{"compound": "Ta(NtBu)(NEt2)3 adsorbed on chlorinated rutile TiO2(110), with 2.6 terminal Cl and 2.6 bridging Cl per nm²", "system": "molecular adsorption, coverage 0.44 nm⁻²", "method": "r2SCAN+rVV10", "remark": "the gap nearly closes, so it's sensitive to the cell and method", "nearest nonbonded approach of adsorbate H to surface Ti [Å]": 2.93, "maximum change in Ta–N bond length upon adsorption [Å]": 0.017}